Ca3Pt2Ge3 (P21/m, no. 11), neutral interstitial Pt (Pt_i), 32-atom cell, from the pure elements by DFT-PBEsol → E_form 0.45 eV
CaLaBi6 (P4/mmm, no. 123) by TM → N(E) within ~0.4 eV of E_F 0.569 states/eV per atom
K$_2$AuBr$_4$ (P4/mmm), Rb substitutional on K, 1 in 8 by WC (remark: doubtful: it includes the strain energy of another functional's geometry) → substitution energy -0.09 eV
NiSe (P-3m1, no. 164), neutral vacant Ni site (Va_Ni), 36-atom cell, Ni-rich by DFT-r2SCAN (remark: doubtful: it includes the strain energy of another functional's geometry) → E_form 0.99 eV
Ca4AuSnN2 (1 1 0) surface (Amm2, no. 38), 4.3 Å film by DFT-HSE06 → calculated electronic band gap 0.00 eV
Ba3Sr2Pt (Immm, no. 71) by DFT-HSE06 → N(E) within ~0.2 eV of E_F 0.845 states/eV per atom
Ta2NbO6 (P42/mnm, no. 136), neutral vacant Nb site (Va_Nb), 36-atom cell by MS-B86bl → N(E) within ~0.4 eV of E_F 0.180 states/eV per atom
Ga3Al3N2P4 (Pm, no. 6), neutral Ga antisite on the Al site (Ga_Al) (site 2 of 3), 24-atom cell by DFT-PBEsol → calculated energy gap between occupied and unoccupied states 0.134 eV
Mg3Y3RhCuZn (P3), neutral Rh-on-Mg antisite, 27-atom cell, from the pure elements by optB88-vdW (remark: doubtful: it includes the strain energy of another functional's geometry) → E_form -0.55 eV
BaYF5 (C2/c, no. 15), H substituting for F (H_F) (2-fold site), 1 in 20 by DFT-r2SCAN → calculated largest E_g near the Fermi energy 5.701 eV, calculated energy gap between occupied and unoccupied states 5.701 eV
Hf8TeSeS2 (Imm2, no. 44) by PET-OMat-S (machine-learned potential) → S-wave velocity of the polycrystalline material 2.452 km s⁻¹, θ_D from elastic constants 294.6 K
awaruite (Ni3Fe), Ge substituting for Ni (Ge_Ni), 1 in 24 by r²SCAN+rVV10 (remark: doubtful) → M_tot per cell 41.14 μB
TiWAg3Al3 (Pmmm, no. 47) by DFT-HSE06 → N(E) within ~0.4 eV of E_F 0.510 states/eV per atom
Ga$_2$BP$_3$ (Cm), Zn substitutional on B, 1 in 6 by DFT-HSE06 → calculated largest E_g near the Fermi energy 1.641 eV, calculated energy gap between occupied and unoccupied states 0.000 eV
TaNbInC (11-20) surface (P-6m2, no. 187), 4.7 Å film by r²SCAN+SOC → electron work function 3.79 eV
Rh3Si (1 0 1) surface (I4/mcm, no. 140), 10.8 Å film by DFT-r2SCAN → surface energy σ 2.08 J m-2
Fe2Pd6CuAg (Cm, no. 8) by DFT-PBEsol → average distance from Cu to its 12 nearest neighbors 2.682 angstrom, average distance from Ag to its 12 nearest neighbors 2.746 angstrom
Ta3WCo8 (P3m1, no. 156), Hf substituting for Ta (Hf_Ta) (next to 12 Co, 1 Ta and 3 W), 1 in 9 by DFT-HSE06 → substitution energy -0.13 eV
BaUTe4 (1 0 0) surface (C2/m, no. 12), 18.4 Å film by MACE-MPA-0 (machine-learned potential) → surface energy σ 0.35 J m-2
BaGaSnH (P3m1) by AM05 → calculated largest E_g near the Fermi energy 0.224 eV, calculated energy gap between occupied and unoccupied states 0.224 eV
Ti2Nb4Mo8AlAg (C2/m) by DFT-PBEsol → atomic volume 15.8 Å^3/atom
Na2MoF6 (P-31m, no. 162), neutral interstitial Na (Na_i), 27-atom cell by MVS → M_tot per cell 6.997 μB, maximum spin magnetic moment on a single atom 2.044 μB
LaYAl2 (P4/mmm), Ge substituting for Al, 1 in 16 by DFT-HSE06 → N(E) within ~0.4 eV of E_F 0.362 states/eV per atom
FrK2As (1 1 0) surface (Fm-3m, no. 225), 8.8 Å film by DFT-PBEsol → surface energy σ 0.28 J m-2